Simulation summary

| crystal | case | theory | remark | result |
|---|---|---|---|---|
| α-quartz SiO2(0001) with 9.7 geminal silanols per nm² | etch step (*O)SiF3 + H2O(g) → *OH + SiF3(OH)(g) (H2O breaking the last Si-O back bond; once the site has reacted with 1 HF), 1.44 nm² cell | RPBE//r2SCAN+rVV10 | not checked against measurements | binding energy of the reactant on the surface before reaction (negative if bound) 0.31 eV; reaction energy at infinite separation of both reactants and products -0.68 eV; reaction energy from the separated reactants to the separated products, at the best site found -0.72 eV; reaction energy from the separated reactants to the adsorbed products, before desorption -0.50 eV; desorption energy of the product molecule -0.18 eV |
| Si(100)-(2×1), with one F on each dimer atom | etch step (*O)(*Si)(*SiF)SiF + HF(g) → (*O)(*SiF)SiF2 + *SiH (HF breaking the Si-Si back bond; O inserted in one of its back bonds), 1.18 nm² cell | rev-vdW-DF2//r2SCAN+rVV10 | not checked against measurements | initial-state adsorption energy Ead (negative for binding) -0.39 eV; relative energy of the product (separated reactants = 0) -1.29 eV |
| otherwise H-passivated Si(001)-2×1 surface | reaction PH3(g) → PH2* + H* (dissociative adsorption) at the two atoms of one dimer (bare Ge and bare Ge), 2.36 nm² simulation cell | rev-vdW-DF2//r2SCAN+rVV10 | not checked against measurements | pre-reaction adsorption energy, negative when bound -0.85 eV; product energy referenced to the separated reactants -1.53 eV |